Simulation summary

With HSE06, we obtain for a Va(O)-H(i) pair in theta-alumina (charge 0, spin 1/2, on the O site with 3 Al at a mean 1.79 Å, about Cs symmetry, nucleus: Al with 3 O at 1.76 to 1.80 Å and 1 H at 1.93 Å, with the most spin, mean of 2 alike) (remark: this charge is never the stable one; the isotropic part lacks core polarization) an isotropic ²⁷Al hyperfine coupling a of 425 MHz and an axial ²⁷Al hyperfine coupling b (A∥ = a + 2b) of 26.0 MHz.